Task: estimate the r2SCAN+rVV10 result for polar orthorhombic (Pca21) ZrO2 with Tm on 6.25% of the cation sites and compensating vacancies on 1.56% of the O sites (stress-free, one quasi-random Zr30Tm2O63 cell, uniform polarization reversal through the tetragonal structure) (remark: this method missed its lab check; real films switch at far lower fields).
Answer: E_c (intrinsic, max. path slope, forward) 7.6 MV/cm and intrinsic coercive field from the maximum slope of the switching path, backward 6.2 MV/cm

Q: What does r²SCAN give for the polar Pca2₁ phase of HfO2 with 6.25 cat.% Nd and compensating vacancies on 1.56% of O sites ((111) film, 0% biaxial strain, Hf30Nd2O63 SQS cell, homogeneous polarization switching via Pbcm with O crossing the cation planes) (remark: the same calculation in r2SCAN+rVV10 missed its lab check; real films switch at far lower fields)?
A: The E_c (intrinsic, max. path slope, forward) is 19.0 MV/cm and the intrinsic coercive field from the maximum slope of the switching path, backward is 18.5 MV/cm.

Task: estimate the r2SCAN+rVV10 result for wurtzite Al0.75Sc0.25N with Hf on 6.25% of the cation sites and compensating vacancies on 2.08% of the cation sites ((0001) film at 0% biaxial strain, one quasi-random Al32Sc12Hf3N48 cell, uniform polarization reversal through the layered hexagonal structure) (remark: this method missed its lab check; real films switch at far lower fields).
Answer: E_c (intrinsic, max. path slope, forward) 20.3 MV/cm and intrinsic coercive field from the maximum slope of the switching path, backward 19.7 MV/cm

Q: What does r2SCAN+rVV10 give for the polar Pca2₁ phase of HfO2 with 6.25 cat.% Gd and compensating vacancies on 1.56% of O sites ((001) film, +1% biaxial strain, Hf30Gd2O63 SQS cell, homogeneous polarization switching with polar and spacer layers interchanged) (remark: this method missed its lab check; real films switch at far lower fields)?
A: The E_c (intrinsic, max. path slope, forward) is 15.6 MV/cm and the intrinsic coercive field from the maximum slope of the switching path, backward is 16.2 MV/cm.

Task: estimate the r²SCAN result for the polar Pca2₁ phase of Hf0.5Zr0.5O2 with 6.25 cat.% Ho and compensating vacancies on 1.56% of O sites (stress-free, one Hf15Zr15Ho2O63 SQS, homogeneous ferroelectric reversal along the tetragonal-mediated path) (remark: the same calculation in r2SCAN+rVV10 missed its lab check; real films switch at far lower fields).
Answer: E_c (intrinsic, max. path slope, forward) 11.3 MV/cm and intrinsic coercive field from the maximum slope of the switching path, backward 8.5 MV/cm

Task: estimate the r²SCAN result for polar orthorhombic (Pca21) ZrO2 with Eu on 6.25% of the cation sites and compensating vacancies on 1.56% of the O sites (stress-free, one quasi-random Zr30Eu2O63 cell, uniform polarization reversal through the tetragonal structure) (remark: the same calculation in r2SCAN+rVV10 missed its lab check; real films switch at far lower fields).
Answer: E_c (intrinsic, max. path slope, forward) 5.9 MV/cm and intrinsic coercive field from the maximum slope of the switching path, backward 4.1 MV/cm

Task: estimate the r2SCAN+rVV10 result for wurtzite ZnO with 25% Be on the cation sublattice ((0001) layer under equibiaxial strain of +3%, one Zn36Be12O48 special quasi-random cell, domain-wall-free polarity inversion through the h-BN-like layered structure) (remark: this method missed its lab check; real films switch at far lower fields).
Answer: E_c (intrinsic, max. path slope, forward) 22.5 MV/cm and intrinsic coercive field from the maximum slope of the switching path, backward 24.2 MV/cm

Q: What does r2SCAN+rVV10 give for o-ZrO2 (Pca2₁, polar) ((101)-oriented film under 0% epitaxial (biaxial) strain, coherent switching in which polar and spacer layers interchange) (remark: this method missed its lab check; another path to the same state is lower; real films switch at far lower fields)?
A: The E_c (intrinsic, max. path slope, forward) is 13.1 MV/cm and the intrinsic coercive field from the maximum slope of the switching path, backward is 13.0 MV/cm.